First-principles data

trigonal TlCdRbCl₆ (P312, no. 149) was studied in DFT-LDA (remark: doubtful: it relaxed to a cell whose proportions differ from the given one's by over 8%), where its K_0 equals 17 GPa.

Within PET-OMat-S (machine-learned potential), SrBaCu2As2 (P-3m1) is found to have a K_0 of 54 GPa.

rhombohedral Mo₃AsP₂ (R32, no. 155) was studied in r²SCAN, where its K_0 equals 217 GPa.

Within MACE-MPA-0+D3(BJ) (machine-learned potential), rhombohedral NbTaAgLiO₆ (R3, no. 146) is found to have a K_0 of 130 GPa.

Within rVV10, monoclinic Pt₃S₄TeSe (Cm, no. 8) is found to have a K_0 of 47 GPa.

Mg5S2Se3 (Imm2) was studied in GGA-PBEsol, where its K_0 equals 51 GPa.

Within HSE, hexagonal ZnAgCd (P6̄m2, no. 187) is found to have a K_0 of 74 GPa.

orthorhombic Pt₄PdLa (Cmmm, no. 65) was studied in MACE-MPA-0 (machine-learned potential), where its K_0 equals 165 GPa.

rhombohedral HgBaS₂ (R3̄m, no. 166) was studied in PET-OMat-S (machine-learned potential), where its K_0 equals 26 GPa.

Within GGA-PBEsol, tetragonal HgCdMgSe₃ (P4̄m2, no. 115) is found to have a K_0 of 50 GPa.

Within GGA-PBEsol, Pb2MgS2Se (P-3m1) is found to have a K_0 of 62 GPa.

Within MACE-MPA-0 (machine-learned potential), monoclinic PdAg₃Nb₈ (C2/m, no. 12) is found to have a K_0 of 159 GPa.

Within PET-OMat-S (machine-learned potential), hexagonal InTi₄SiC₂ (P6̄m2, no. 187) is found to have a K_0 of 140 GPa.

orthorhombic Al₉NbTaHf (Fmm2, no. 42) was studied in MACE-MPA-0 (machine-learned potential), where its K_0 equals 145 GPa.

Within SevenNet-l3i5 (machine-learned potential), triclinic RbAsCl₃F (P1, no. 1) (remark: doubtful: it relaxed to a cell whose proportions differ from the given one's by over 8%) is found to have a K_0 of 9 GPa.

hexagonal Al₃PdIr₂Ti₃ (P6̄2m, no. 189) was studied in HSE, where its K_0 equals 187 GPa.